Calculations on NbI2* → NbI* + I* on the Si-terminated NbSi2(10-12) surface with rev-vdW-DF2 yield a r(Nb···I) of the scissile bond in the transition structure of 3.42 Å, a modulus of the imaginary harmonic frequency of the transition structure on a rigid slab of 57 1/cm, a net atomic Bader charges summed over the adsorbate in the transition state of 0.13 e and an E_ZPE(TS) − E_ZPE(IS) of -0.01 eV.